Calculated properties

At the r2SCAN meta-GGA level, Ti13Ga3B20 (Pmmm) (substrate: TiN(001)) shows an epitaxial strain on TiN(001) (best simple match) of 8.2 % and a minimum matching area on TiN(001) within 2% lattice mismatch of 90 Å².